First-principles data

1. YTa2Ru3 intermetallic (P-3m1): r2SCAN D_calc 12.42 g/cm3, decomposition energy ΔEd (compound minus competing phases) 102 meV/atom, atomization energy per atom 6.84 eV atom⁻¹, density of states at the Fermi level 0.54 per eV per atom
2. Nb2MnFe3 (P63/mmc): r2SCAN incompressibility 164 GPa